Simulation summary

Q: What does r2SCAN ΔSCF on r2SCAN+rVV10 geometries give for an O atom (in C9H21O3Ti; bonded to C and Ti, and to Hf of the surface; one of 2 alike) of the adsorbed product of the step Ti(OiPr)4 → Ti(OiPr)3* + OiPr* on bare (-111) surface of monoclinic HfO$_{2}$ (adsorbed at a surface density of 0.76 × 10¹⁴ per cm²) (remark: its lab check passed, but had no case like this; the product may have lower forms)?
A: The O 1s BE (vs. E$_{vac}$ of the adsorbate-free surface, one-point calibration to experiment) is 536.90 eV, the ΔBE(O 1s) vs. the substrate peak is 1.41 eV, the O 1s initial-state shift vs. the substrate line is 1.02 eV and the relaxation contribution to the O 1s chemical shift with respect to the substrate peak is 0.39 eV.